Calculated properties

rev-vdW-DF2 predicts that SiHCH3 on the (111) surface of copper has a shortest Si-Cu distance (adsorbate Si, surface Cu) of 2.28 angstrom, a shortest H-Cu distance (adsorbate H, surface Cu) of 1.71 angstrom, a d_C–H of the adsorbed species of 1.10 angstrom, a d_C–Si of the adsorbed species of 1.88 angstrom and a d_Si–H of the adsorbed species of 1.62 angstrom.